Calculated properties

* Ge2STe [R3m], +1.5% biaxial strain in the (10-10) plane, other dimensions held: DFT (PBEsol) energy relative to the unstrained cell 3.105 meV/atom, mean in-plane stress, positive in tension 1.615 GPa
* cuprite (cuprous oxide), ε_[001] = +0.75%, uniaxial: PBE+D3(BJ) energy relative to the unstrained cell 0.042 meV/atom, uniaxial stress, positive in tension 0.151 GPa
* Ga7AlP3As5 [Cm], +1.6% biaxial strain in the (001) plane, other dimensions held: DFT (PBEsol) energy relative to the unstrained cell 5.365 meV/atom, mean in-plane stress, positive in tension 2.696 GPa
* Li3N [P6/mmm], +0.5% biaxial strain in the (0001) plane: SevenNet-l3i5+D3(BJ) (machine-learned potential) energy relative to the unstrained cell 0.297 meV/atom, mean in-plane stress, positive in tension 0.889 GPa
* PtAg₃ [Pm3̄m], +1.5% (001) biaxial strain: EAM (force field) energy relative to the unstrained cell 2.474 meV/atom, mean in-plane stress, positive in tension 1.572 GPa
* Sr₂ZrTiO₆ [I4/m], +1.5% (110) biaxial strain: PET-OMat-S (machine-learned potential) energy relative to the unstrained cell 6.057 meV/atom, mean in-plane stress, positive in tension 4.779 GPa
* Co₂Ni₃Si₁₀ [Immm], +2.25% [100]/[001] shear strain: SevenNet-l3i5 (machine-learned potential) energy relative to the unstrained cell 0.395 meV/atom, shear stress 0.433 GPa
* Fe3Ni2 [P4/mmm], -1% biaxial strain in the (001) plane: DFT (PBEsol) (remark: doubtful) energy relative to the unstrained cell 2.092 meV/atom
* MgSnCSe [R3m], ε_[112̄0] = -2.4%, uniaxial: DFT-LDA energy relative to the unstrained cell 2.629 meV/atom, uniaxial stress, positive in tension -1.732 GPa
* Sc₂Ge₂Te₅ [P3̄m1], +0.5% (112̄0) biaxial strain: rev-vdW-DF2 energy relative to the unstrained cell 0.271 meV/atom, mean in-plane stress, positive in tension 0.353 GPa
* Cd₄Hg₂STe₅ [P3m1], ε_[0001] = +2%, uniaxial: DFT-LDA energy relative to the unstrained cell 2.323 meV/atom, uniaxial stress, positive in tension 1.175 GPa
* antifluorite sodium telluride, ε_[111] = +2.4%, uniaxial: SCAN (remark: doubtful: the cell may not be fully relaxed) energy relative to the unstrained cell 2.654 meV/atom, uniaxial stress, positive in tension 0.821 GPa
* CaZn₂P₂ [P3̄m1], +1.5% (101̄0) biaxial strain: DFT (PBEsol) energy relative to the unstrained cell 3.652 meV/atom, mean in-plane stress, positive in tension 2.286 GPa
* wurtzite GaP [P63mc], +1% uniaxial strain along [1-100]: PET-OMAD-S (machine-learned potential) energy relative to the unstrained cell 0.753 meV/atom, uniaxial stress, positive in tension 1.183 GPa
* PbSnSSe [P4/mmm], uniaxial [110] strain of +2%, laterally clamped: DFT-LDA energy relative to the unstrained cell 4.497 meV/atom, uniaxial stress, positive in tension 2.797 GPa
* Ti₂AgCu [P4mm], +0.75% (001) biaxial strain: PET-OMat-S (machine-learned potential) energy relative to the unstrained cell 0.684 meV/atom, mean in-plane stress, positive in tension 0.944 GPa
* ordered Ga₀.₇₅Al₀.₂₅N [Pmc2₁], uniaxial [100] strain of +3%, laterally clamped: DFT (PBE) energy relative to the unstrained cell 10.15 meV/atom, uniaxial stress, positive in tension 9.378 GPa
* wurtzite magnesium selenide, (112̄0) biaxial strain, ε_∥ = +4.5%, ε_⊥ = 0: DFT (PBEsol) energy relative to the unstrained cell 31.06 meV/atom, mean in-plane stress, positive in tension 4.039 GPa
* ordered Si₀.₃₇₅Ge₀.₆₂₅ [Cm], +0.5% (001) biaxial strain: Tersoff (force field) energy relative to the unstrained cell 0.588 meV/atom, mean in-plane stress, positive in tension 0.866 GPa
* MgZnHfSnO₆ [R3], ε_[0001] = +2.4%, uniaxial: DFT (PBEsol) energy relative to the unstrained cell 3.858 meV/atom, uniaxial stress, positive in tension 4.794 GPa
* Cu₃TeS₃Cl [R3m], (0001) biaxial strain, ε_∥ = +1.6%, ε_⊥ = 0: SevenNet-0 (machine-learned potential) energy relative to the unstrained cell 1.575 meV/atom, mean in-plane stress, positive in tension 0.891 GPa
* GeBiSbTe4 [R3m], +1% biaxial strain in the (0001) plane: DFT (PBEsol) energy relative to the unstrained cell 1.263 meV/atom, mean in-plane stress, positive in tension 0.666 GPa
* ordered HgSe₀.₄Te₀.₆ [C2], +1.5% (001) biaxial strain: Stillinger-Weber (force field) energy relative to the unstrained cell 2.647 meV/atom, mean in-plane stress, positive in tension 0.896 GPa
* MgZn2Te3 [P3m1], +0.8% biaxial strain in the (11-20) plane: DFT (PBEsol) energy relative to the unstrained cell 0.868 meV/atom, mean in-plane stress, positive in tension 0.638 GPa
* IrCo₂NiAl₄ [Pmmm], -0.75% (001) biaxial strain: MACE-MPA-0 (machine-learned potential) energy relative to the unstrained cell 1.134 meV/atom, mean in-plane stress, positive in tension -1.963 GPa
* ordered Ge₀.₃Si₀.₇ [Imm2], (001) biaxial strain, ε_∥ = +3%, ε_⊥ = 0: Tersoff (force field) energy relative to the unstrained cell 22.66 meV/atom, mean in-plane stress, positive in tension 5.466 GPa
* Sn3SeTe2 [P-3m1], -2.25% biaxial strain in the (0001) plane: WC energy relative to the unstrained cell 7.102 meV/atom, mean in-plane stress, positive in tension -1.504 GPa
* Sn₃SSe₂ [Cmmm], +1.2% [100]/[001] shear strain: DFT-LDA energy relative to the unstrained cell 0.236 meV/atom, shear stress 0.253 GPa
* Cd₄Hg₂SeS₅ [P3m1], +3% (112̄0) biaxial strain: revPBE+D3(BJ) (remark: doubtful: it includes the strain energy of another functional's geometry) energy relative to the unstrained cell 8.229 meV/atom
* ordered Sn₀.₅Ge₀.₅Te [P4/mmm], +1% (001) biaxial strain: DFT (PBE) energy relative to the unstrained cell 2.081 meV/atom, mean in-plane stress, positive in tension 1.220 GPa
* cubic K2SiF6 [Fm-3m], +0.8% uniaxial strain along [001]: BLYP energy relative to the unstrained cell 0.085 meV/atom, uniaxial stress, positive in tension 0.238 GPa
* ordered Ta₀.₂Nb₀.₈C [R3̄m], +2.25% [112̄0]/[0001] shear strain: PET-OMat-S (machine-learned potential) energy relative to the unstrained cell 3.482 meV/atom, shear stress 4.357 GPa